Computed values

1. Ni3Mo (Pmmm, no. 47): r2SCAN theoretical band-gap energy 0.00 eV
2. lithium hexafluorogermanate (Li2GeF6) (P-31m, no. 162): HSE06 theoretical band-gap energy 8.94 eV
3. Sn3MgO4 (Amm2): LAK theoretical band-gap energy 1.16 eV
4. B3As2Sb (I-4m2, no. 119), ε_biax = +2% in the (001) plane, all other strains zero: WC theoretical band-gap energy 0.68 eV